Computed values

Compound & Space group & Method & Remark & Result \\
\hline
TiCo$_{2}$Al$_{2}$ & I4/mmm & EAM (force field) & - & elastic constant C44 55.03 GPa; Poisson's ratio (Hill average) 0.345; longitudinal speed of sound in a polycrystal 5.366 km/s; transverse speed of sound in a polycrystal 2.611 km/s; elastic Debye temperature 358.6 K \\
HfGaS & P4/nmm & PET-OMAD-S (machine-learned potential) & - & elastic constant C44 61.35 GPa; Poisson's ratio (Hill average) 0.297 \\
ordered ZnS$_{0.2}$Te$_{0.8}$ & I$\bar{4}$ & Stillinger-Weber (force field) & - & elastic constant C44 30.31 GPa; Poisson's ratio (Hill average) 0.330; longitudinal speed of sound in a polycrystal 4.397 km/s; transverse speed of sound in a polycrystal 2.213 km/s; elastic Debye temperature 247.8 K \\
KCu$_{2}$SbSe$_{4}$ & I$\bar{4}$2m & hybrid DFT (HSE06) & - & elastic constant C44 9.47 GPa; Poisson's ratio (Hill average) 0.396; longitudinal speed of sound in a polycrystal 3.171 km/s; transverse speed of sound in a polycrystal 1.315 km/s; elastic Debye temperature 148.0 K \\
ordered AlP$_{0.6}$As$_{0.2}$Sb$_{0.2}$ & R3m & PET-MAD-S 1.6 (machine-learned potential) & - & elastic constant C44 36.37 GPa; Poisson's ratio (Hill average) 0.262; Vickers hardness (empirical estimate) 5.995 GPa; longitudinal speed of sound in a polycrystal 6.287 km/s; transverse speed of sound in a polycrystal 3.569 km/s; elastic Debye temperature 417.8 K \\
LaAgZnGa$_{2}$ & I$\bar{4}$m2 & PET-OMat-S (machine-learned potential) & - & elastic constant C44 43.86 GPa; Poisson's ratio (Hill average) 0.284; longitudinal speed of sound in a polycrystal 4.044 km/s; transverse speed of sound in a polycrystal 2.220 km/s; elastic Debye temperature 267.9 K \\
Ta$_{3}$Nb$_{2}$Zn & P4/mmm & SevenNet-l3i5 (machine-learned potential) & - & elastic constant C44 32.86 GPa; Poisson's ratio (Hill average) 0.428; longitudinal speed of sound in a polycrystal 4.145 km/s; transverse speed of sound in a polycrystal 1.469 km/s; elastic Debye temperature 190.3 K \\
BaAl$_{2}$GaSi & I4mm & PET-MAD-S 1.6 (machine-learned potential) & - & elastic constant C44 49.33 GPa; highest zone-centre vibration of the computed cell 316.6 cm⁻¹; Poisson's ratio (Hill average) 0.255; longitudinal speed of sound in a polycrystal 4.717 km/s; transverse speed of sound in a polycrystal 2.704 km/s; elastic Debye temperature 320.0 K \\
ordered Ge$_{0.2}$Si$_{0.8}$C & I$\bar{4}$ & PET-OMAD-S (machine-learned potential) & - & elastic constant C44 212.9 GPa; Poisson's ratio (Hill average) 0.183; Vickers hardness (empirical estimate) 25.02 GPa; longitudinal speed of sound in a polycrystal 10.56 km/s; transverse speed of sound in a polycrystal 6.581 km/s; elastic Debye temperature 981.8 K \\
Ca2MgTe3 & P-3m1 & SevenNet-0 (machine-learned potential) & - & elastic constant C44 22.70 GPa; Poisson's ratio (Hill average) 0.293; longitudinal speed of sound in a polycrystal 3.938 km/s; transverse speed of sound in a polycrystal 2.130 km/s; elastic Debye temperature 225.9 K \\
ordered PdGe$_{0.5}$Si$_{0.5}$ & Fm$\bar{3}$m & DFT (PBEsol) & - & elastic constant C44 30.51 GPa; Poisson's ratio (Hill average) 0.425; longitudinal speed of sound in a polycrystal 4.630 km/s; transverse speed of sound in a polycrystal 1.672 km/s; elastic Debye temperature 231.8 K \\
Nb$_{2}$WRuC$_{4}$ & P3m1 & PET-OMat-S (machine-learned potential) & - & elastic constant C44 124.7 GPa; Poisson's ratio (Hill average) 0.284; longitudinal speed of sound in a polycrystal 7.145 km/s; transverse speed of sound in a polycrystal 3.926 km/s; elastic Debye temperature 587.2 K \\
CdMg$_{2}$S$_{2}$Se & R3m & PET-OMAD-S (machine-learned potential) & - & elastic constant C44 14.43 GPa; Poisson's ratio (Hill average) 0.364; longitudinal speed of sound in a polycrystal 4.646 km/s; transverse speed of sound in a polycrystal 2.149 km/s; elastic Debye temperature 248.5 K \\
dimanganese phosphide & P4/nmm & PET-OMat-S (machine-learned potential) & not the ground state & elastic constant C44 57.22 GPa; Poisson's ratio (Hill average) 0.200 \\
LiKAl2S4 & I-4 & PET-MAD-S 1.6 (machine-learned potential) & - & elastic constant C44 21.32 GPa; Poisson's ratio (Hill average) 0.300; longitudinal speed of sound in a polycrystal 5.268 km/s; transverse speed of sound in a polycrystal 2.814 km/s; elastic Debye temperature 330.5 K \\
CdHg$_{2}$SeTe$_{2}$ & I$\bar{4}$m2 & DFT-LDA & - & elastic constant C44 19.91 GPa; Poisson's ratio (Hill average) 0.367; longitudinal speed of sound in a polycrystal 3.035 km/s; transverse speed of sound in a polycrystal 1.392 km/s; elastic Debye temperature 147.4 K \\
ZrIn$_{2}$Si & I4/mmm & PET-OMat-S (machine-learned potential) & - & elastic constant C44 15.24 GPa; Poisson's ratio (Hill average) 0.391; longitudinal speed of sound in a polycrystal 3.793 km/s; transverse speed of sound in a polycrystal 1.604 km/s; elastic Debye temperature 196.5 K \\
BaCaAuSb & F-43m & DFT (PBEsol) & - & elastic constant C44 8.21 GPa; Poisson's ratio (Hill average) 0.355; longitudinal speed of sound in a polycrystal 2.960 km/s; transverse speed of sound in a polycrystal 1.405 km/s; elastic Debye temperature 152.1 K \\
Cs$_{3}$AuBr$_{2}$ & I4/mmm & PET-MAD-S 1.6+D3(BJ) (machine-learned potential) & - & elastic constant C44 2.87 GPa; Poisson's ratio (Hill average) 0.281; longitudinal speed of sound in a polycrystal 2.088 km/s; transverse speed of sound in a polycrystal 1.153 km/s; elastic Debye temperature 106.2 K \\
BaSr$_{2}$ZnSi$_{2}$O$_{8}$ & P$\bar{3}$m1 & rigid-ion Morse (force field) & - & elastic constant C44 38.43 GPa; Poisson's ratio (Hill average) 0.283; longitudinal speed of sound in a polycrystal 5.567 km/s; transverse speed of sound in a polycrystal 3.064 km/s; elastic Debye temperature 427.5 K \\
Sc$_{2}$In$_{2}$YN$_{5}$ & R3m & PET-OMAD-S+D3(BJ) (machine-learned potential) & - & elastic constant C44 96.54 GPa; Poisson's ratio (Hill average) 0.251; longitudinal speed of sound in a polycrystal 7.126 km/s; transverse speed of sound in a polycrystal 4.109 km/s; elastic Debye temperature 593.0 K \\
ScRhNiLi & F$\bar{4}$3m & hybrid DFT (HSE06) & - & elastic constant C44 51.82 GPa; Poisson's ratio (Hill average) 0.329; longitudinal speed of sound in a polycrystal 5.160 km/s; transverse speed of sound in a polycrystal 2.604 km/s; elastic Debye temperature 360.9 K \\
Hf4CoSi & I422 & MACE-MPA-0 (machine-learned potential) & - & elastic constant C44 64.62 GPa; Poisson's ratio (Hill average) 0.320; longitudinal speed of sound in a polycrystal 4.276 km/s; transverse speed of sound in a polycrystal 2.201 km/s; elastic Debye temperature 278.8 K \\
SrIr$_{3}$Ga$_{2}$ & P6/mmm & DFT (r2SCAN) & - & elastic constant C44 81.74 GPa; Poisson's ratio (Hill average) 0.297; longitudinal speed of sound in a polycrystal 4.625 km/s; transverse speed of sound in a polycrystal 2.487 km/s; elastic Debye temperature 317.2 K \\